Calculated properties

Formula & Symmetry & Theory & Average volume per atom [Å3/atom] \\
\hline
RuCuZnGa & Pmmm, No. 47 & r2SCAN & 13 \\